{"formula": "Langmuir-Hinshelwood step O* + C5H5* → OH* + cyclo[CCHCHCHCH]* on the (100) facet of Ir", "xc": "optB88-vdW//rev-vdW-DF2", "remark": "not checked against measurements", "reaction energy with each species adsorbed separately [eV]": 0.56}
{"formula": "the reaction TaCp(CO)4* → Ta(cyclo[CCHCHCHCH])(CO)4* + H* on N-terminated ε-TaN(10-11)", "xc": "optB88-vdW//rev-vdW-DF2", "remark": "this method puts whole depositions too far uphill; an adsorbate's ring lies on the surface, and has nearly left its metal", "reaction energy with each species adsorbed separately [eV]": -1.33}
{"formula": "decomposition of surface-bound CH3CH2I to surface-bound CH3CHI and H on Rh(111) with 5.0 coadsorbed I atoms per nm²", "case": "supercell area of 1.01 nm²", "xc": "RPBE//rev-vdW-DF2", "remark": "not checked against measurements", "reaction energy with each species adsorbed separately [eV]": 0.90}
{"formula": "surface reaction CH3CHCHC_ads → CH3CCHC_ads + H_ads on CoSi2(110), Co/Si termination", "xc": "RPBE//rev-vdW-DF2", "remark": "not checked against measurements", "reaction energy with each species adsorbed separately [eV]": 0.29}
{"formula": "splitting of CH3N(C)CHCO* into co-products CH3N(C)CH* and CO* on the (0001) face of cobalt", "xc": "optB88-vdW//rev-vdW-DF2", "remark": "not checked against measurements", "reaction energy with each species adsorbed separately [eV]": -0.10}
{"formula": "H/Si(100)-(2×1) with H-Si-Si-H dimers", "case": "etch step F2(g) → F (on a further Si) + F (on the site's neighbour Si), with none of the surface's bonds parted (the first reaction of F2 near the Si-Si back bond of (*Si)2(*SiH)SiH; doped with P; P in place of a subsurface Si, two bonds from the site), cell area 1.18 nm²", "xc": "r2SCAN+rVV10", "remark": "not checked against measurements; a state is metallic, and so sensitive to the k-mesh; for very heavy doping, and the dopant's effect is uncertain by about 0.1 eV", "reaction energy from separated reactants to product [eV]": -5.35}
{"formula": "CH3CH(CH3)NCHCHNC(CH3)CH3* + O* → CH3CH(CH3)NCHCNC(CH3)CH3* + OH* on Ni(111)", "xc": "rev-vdW-DF2", "remark": "not checked against measurements", "reaction energy with each species adsorbed separately [eV]": 0.00}
{"formula": "amorphous Si2N2O surface with 1.7 NH2/nm², 3.4 OH/nm² and 3.4 NH/nm²", "case": "etch step (*N)(*O)2Si(OH) + H2O(g) + H2O(g) → (*O)2Si(OH)2 + *NH + H2O(g) (H2O breaking the Si-N back bond, with a second H2O as the proton's relay), Si center with bond distances of 1.62, 1.63 and 1.63 Å to O and 1.71 Å to N before reaction, 1.71 Å bond cleaved, 1.18 nm² simulation cell", "xc": "HSE06-D3(BJ)//r2SCAN+rVV10", "remark": "not checked against measurements; its edge-sharing tetrahedra may be unusually reactive; one patch of a glass that a learned potential made; one site of one small amorphous model; the surface is metastable, as it has a lower form", "reaction energy ΔEr (free reactants → free products) [eV]": -0.25, "reaction energy from separated reactants to adsorbed products [eV]": -0.84, "desorption energy E_des of the volatile product [eV]": 0.59}
{"formula": "the reaction Zr(CH2)* → Zr* + CH2* on Al-terminated D023-ZrAl3(110)", "xc": "r2SCAN+rVV10//rev-vdW-DF2", "remark": "this method puts whole depositions too far uphill", "reaction energy with each species adsorbed separately [eV]": 0.05}
{"formula": "surface reaction CH2NH_ads → CH2N_ads + H_ads on RuAl(110), Al/Ru termination", "xc": "RPBE//rev-vdW-DF2", "remark": "not checked against measurements", "reaction energy with each species adsorbed separately [eV]": -0.52}
{"formula": "the reaction CH2CHCH2* → CH2CHCH* + H* on Si-terminated MnP-type RhSi(011) (axes b < a < c) precovered with 10.1 Si per nm²", "case": "1.58 nm² cell", "xc": "r2SCAN+rVV10//rev-vdW-DF2", "remark": "not checked against measurements; the surface itself rearranges; an adsorbed state may be short-lived; the search may have missed a lower arrangement of the layer", "reaction energy with each species adsorbed separately [eV]": -0.31}
{"formula": "Ge(110) with a full layer of H, one on each top Ge atom", "case": "etch step (*Ge)(*GeH)GeI2 + I(g) → (*GeH)GeI3 + *Ge• (I• breaking the Ge-Ge back bond; once the site has reacted with 1 HI), 1.36 nm² supercell", "xc": "RPBE//r2SCAN+rVV10", "remark": "not checked against measurements; without the halogen atom's spin-orbit coupling", "reaction energy from the separated reactants to the product [eV]": -1.98}
{"formula": "Si0.5Ge0.5(100)-2×1 capped with one Cl per dimer atom", "case": "etch step (*Si)2SiCl2 + Cl(g) → (*Si)SiCl3 + *Si• (Cl• breaking the Si-Si back bond; once the site has reacted with 1 Cl2), site Si initially bonded to Cl (2.04 Å), Cl (2.06 Å), Si (2.33 Å) and Si (2.34 Å), 1.22 nm² cell", "xc": "rev-vdW-DF2//r2SCAN+rVV10", "remark": "not checked against measurements; includes the strain of a crowded layer; one random arrangement of the alloy; the path was followed in a higher electronic state; without the halogen atom's spin-orbit coupling", "reaction energy from the separated reactants to the product [eV]": -2.09}
{"formula": "Hf(HF)(NH)F3* formation from Hf(NH2)F4* on Hf/N-terminated HfN(100)", "xc": "rev-vdW-DF2", "remark": "this method puts whole depositions too far uphill", "reaction energy with each species adsorbed separately [eV]": 2.24}
{"formula": "Cu(P(CH3)3)(ads) → Cu(ads) + P(CH3)3(ads) on η2-CuAl(001) (mixed Al/Cu termination, cell axes ordered b < c < a)", "xc": "r2SCAN+rVV10//rev-vdW-DF2", "remark": "this method puts whole depositions too far uphill", "reaction energy with each species adsorbed separately [eV]": 0.50}
{"formula": "bare anatase TiO2 (001) slab", "case": "etch step *Ti + *OH + HCl(g) → *Ti-Cl + H2O(g) (HCl turning OH into H2O; once the site has reacted with 1 HCl), 1.28 nm² supercell", "xc": "ωB97M-V//r2SCAN+rVV10", "remark": "not checked against measurements; other bonds change too; the surface is metastable, as it has a lower form", "reaction energy from the separated reactants to the adsorbed products, before desorption [eV]": -2.06}